Calculated properties

1. Hf1 Zn1 Zr1 (space group Fmmm, no. 69): r2SCAN meta-GGA states at the Fermi level 0.77 per eV per atom
2. As2 Ni8 P1 (space group Immm, no. 71): r2SCAN meta-GGA states at the Fermi level 0.58 per eV per atom
3. Fe3 Ni2 Pt4 (space group C2/m, no. 12): r2SCAN meta-GGA states at the Fermi level 0.57 per eV per atom
4. As1 La6 S5 (space group C2/m, no. 12): r2SCAN+rVV10 states at the Fermi level 0.48 per eV per atom
5. Ba1 Ni4 Si2 Sr1 (space group P-6m2, no. 187): r2SCAN meta-GGA states at the Fermi level 0.62 per eV per atom
6. NiPtCuSn (space group F-43m): r2SCAN meta-GGA states at the Fermi level 0.47 per eV per atom
7. ordered Sr0.75Ca0.25Sn3 (space group P4/mmm, no. 123): r2SCAN meta-GGA states at the Fermi level 0.24 per eV per atom
8. Al4 La1 Pd2 (space group Pnma, no. 62): r2SCAN meta-GGA states at the Fermi level 0.36 per eV per atom